Computed values

At the rev-vdW-DF2 level, an ordered monolayer of the thiol C12H10S (R-SH → RS* + ½ H2, R = biphenyl-4-yl) on (110) face of bare tantalum (remark: not checked against measurements; a small difference, which magnifies errors) shows a reaction energy per additional molecule as coverage goes from 4.35 to 5.21 nm⁻² (negative if favourable) of -1.8 eV.